Simulation summary

r²SCAN run on MgZnW2O8 (P2) finished: energy of mixing from ZnWO4 and MgWO4 in the P2/c structure = -0.429 meV/atom